Q: What does PBEsol (partly with r2SCAN force constants) + T-matrix and Boltzmann transport give for a H atom occupying an O lattice site in monoclinic ZrO$_{2}$ (threefold O site, charge -1, no free-carrier scattering, 1e20 defects/cm³) (remark: the same calculation in r2SCAN missed its lab check on dopants that give free carriers; the defect's scattering is probably a little low; the change in the bonds probably reaches beyond the atoms calculated; the host's anharmonic force constants fit less well than usual; rough, as an atom is too loosely held to be harmonic; sensitive to a small gap between the defect's levels)?
A: The average inverse phonon lifetime due to defects at 1.5 THz is 2.8 ns⁻¹, the average inverse phonon lifetime due to defects at 2 THz is 9.7 ns⁻¹, the average inverse phonon lifetime due to defects at 3 THz is 88 ns⁻¹, the average inverse phonon lifetime due to defects at 4 THz is 110 ns⁻¹, the average inverse phonon lifetime due to defects at 6 THz is 110 ns⁻¹ and the average inverse phonon lifetime due to defects at 8 THz is 110 ns⁻¹.